Simulation summary

Task: estimate the HSEsol result for monoclinic BaMg11Zn12Se24 (space group Pm, monoclinic).
Answer: V/N 25 A^3/atom

Q: What does r2SCAN+rVV10 give for the (11-23) surface of Ba2Mg2Al15 (space group R-3m)?
A: The surface energy per unit area is 0.9 J/m².